Computed values

Au₂N₂C₂SO (#6) (on the lattice of Ag2N2C2SO) was studied in DSH, where its calculated bandgap energy equals 3.7 eV.
Within HSE, Sc₄TiCd₅ (#123) (-1% biaxial strain in the (110) plane) is found to have a calculated bandgap energy of 0.0 eV.